Crystal; Symmetry; System; Method; Result
orthorhombic VCaO3; Pnma; -; PBEsol+DMFT; "largest lasting moment of a d shell in the paramagnet 0.443 μB; largest instantaneous moment of a d shell 1.575 μB; mass enhancement of the quasiparticles 1.702"
MnFeGe; Pmmn; +0.8% biaxial strain in the (001) plane; PBEsol+DMFT; "largest lasting moment of a d shell in the paramagnet 2.773 μB; largest instantaneous moment of a d shell 3.120 μB"
1T-vanadium(IV) selenide; P-3m1; at a pressure of 0.5 GPa; PBEsol+DMFT; "largest lasting moment of a d shell in the paramagnet 0.643 μB; largest instantaneous moment of a d shell 1.944 μB; mass enhancement of the quasiparticles 1.627"
SrLa2Pd9; R-3m; at 4 GPa; PBEsol+DMFT; "largest lasting moment of a d shell in the paramagnet 0.016 μB; largest instantaneous moment of a d shell 0.700 μB; mass enhancement of the quasiparticles 1.017"
Al4NiCoRu2; P4mm; -; PBEsol+DMFT; "largest lasting moment of a d shell in the paramagnet 0.169 μB; largest instantaneous moment of a d shell 1.368 μB; mass enhancement of the quasiparticles 1.221"
V6TeSe; P3; -; PBEsol+DMFT; "largest lasting moment of a d shell in the paramagnet 0.161 μB; largest instantaneous moment of a d shell 1.888 μB; mass enhancement of the quasiparticles 1.262"
FeMo4; I4/m; -; PBEsol+DMFT; "largest lasting moment of a d shell in the paramagnet 1.755 μB; largest instantaneous moment of a d shell 2.333 μB"
AgPd4Mn; P-1; -; PBEsol+DMFT; "largest lasting moment of a d shell in the paramagnet 4.080 μB; largest instantaneous moment of a d shell 4.157 μB"